Calculated properties

When tetragonal Y2Co2Pd [No. 139] is calculated with DFT (r2SCAN), the calculated density is 6.94 g/cc, the decomposition energy (negative if stable) is 243 meV per atom, the cohesive energy E_c is 4.56 eV/atom and the total density of states (TDOS) at E_F is 0.67 per eV per atom.
When C2NF3 [R3m] is calculated with HSE06+D3, the calculated band gap is 9.2 eV.
We ran DFT (r2SCAN) on orthorhombic Na2CoRh4B4 [No. 69] and found that its largest local moment is 1.49 Bohr magnetons, its saturation magnetic polarisation J_s is 0.00 T and its magnitude of the spin polarization at the Fermi level is 0.00 %.
When hexagonal Ti7B3 [No. 193] is calculated with DFT (r2SCAN), the net spin moment is 0.0 μB/atom.
When cubic Cs2SiH6 [No. 225] is calculated with hybrid DFT (HSE06), the calculated band gap is 3.4 eV.
When trigonal LiY [No. 164] is calculated with DFT (r2SCAN), the largest local moment is 0.08 Bohr magnetons, the saturation magnetic polarisation J_s is 0.00 T, the magnitude of the spin polarization at the Fermi level is 0.00 % and the energy by which FM order is favored over the best competing order is -9 meV per magnetic atom.
When tetragonal CeMnInCl6 [No. 102] is calculated with r²SCAN+U, the calculated density is 3.16 g/cc and the decomposition energy (negative if stable) is 86 meV per atom.
We ran r²SCAN+rVV10 on monoclinic InGa3Se6 [No. 7] and found that its calculated density is 5.13 g/cc, its decomposition energy (negative if stable) is 11 meV per atom and its cohesive energy E_c is 3.48 eV/atom.
We ran DFT (r2SCAN) on tetragonal Ag2GaAlS4 [No. 82] and found that its net spin moment is 0.0 μB/atom.
When the (110) face of monoclinic lithium alanate (LiAlH4) [No. 14] is calculated with DFT (r2SCAN), the surface energy per unit area is 0.5 J m-2.
We ran DFT (r2SCAN) on the (110) surface of Co6RhPd [Fm-3m] and found that its surface energy per unit area is 2.4 J m-2.
We ran DFT (r2SCAN) on trigonal Rh2CCl2 [No. 164] and found that its average volume per atom is 16 Å3/atom.